DFT results

crystal; space group; system; theory; remark; top optical phonon [cm-1]
Sr3V2O8; R-3m; -; r2SCAN; without LO-TO splitting; 900
VRu2Si; P4/mmm; -; PET-OMAD-S (machine-learned potential); without LO-TO splitting; 405
Au2O3; Fdd2; -; PBEsol; without LO-TO splitting; 618
SnY3Mg2; P-3m1; -; PBEsol; without LO-TO splitting; 235
SnAl2ZnN4; I-4; -; PET-OMAD-S+D3(BJ) (machine-learned potential); without LO-TO splitting; 719
RuCa4; Pm-3m; -; HISS; without LO-TO splitting; 202
BiN2F5; Immm; +3.6% shear, axes [010] and [100]; rVV10; "doubtful: the differences between the cells may be largely numerical noise or rounding; without LO-TO splitting"; 2320
TiAl3-type Pt3V; -; -; HSEsol; without LO-TO splitting; 213